Compound & Space group & Case & Functional & Result \\
\hline
hexagonal LiTaO$_{2}$ & P6$_{3}$/mmc, no. 194 & - & an optimally tuned hybrid with spin-orbit coupling & calculated band gap 2.57 eV \\
Ti2Pt & Fd-3m & - & r2SCAN, at 300 K with vibrations & volume at 300 K with vibrations by r2SCAN 16.95 Å³ per atom \\
monoclinic Ca$_{2}$V$_{3}$O$_{8}$ & C2/m, no. 12 & (22-1) face & r²SCAN & surface energy 0.83 J/m² \\
AcNiZn2 & Pnma & - & r²SCAN & density 8.34 g/cm³; energy above competing phases 45 meV/atom; cohesive energy 3.07 eV/atom; states at Fermi level 0.70 per eV per atom \\
orthorhombic CdGaON & Pca2$_{1}$, no. 29 & - & r2SCAN+rVV10 & magnetic moment 0.00 μB per atom \\
orthorhombic BaLaGa$_{3}$O$_{7}$ & Cmm2, no. 35 & - & r²SCAN & density 5.49 g/cm³; energy above competing phases -7 meV/atom; cohesive energy 5.54 eV/atom \\
tetragonal BaOsSi & P4/nmm, no. 129 & wavelength: 633, thickness: 10 & PBEsol, from the optical spectrum & plasma energy of the free electrons 2.33 eV \\
tetragonal CaBeO$_{2}$ & I-42d, no. 122 & - & r²SCAN & magnetic moment 0.00 μB per atom \\
Ti4InAlN2 & Pmma & - & HSE & calculated band gap 0.00 eV \\
rhombohedral HgP & R-3m, no. 166 & - & HSE & calculated least direct gap 0.94 eV \\
monoclinic Pr$_{2}$(CN$_{2}$)$_{3}$ & C2/m, no. 12 & - & r2SCAN+rVV10 & bulk modulus 99 GPa \\
Lu2CoGe6 & C2/m & - & r²SCAN & bulk modulus 103 GPa \\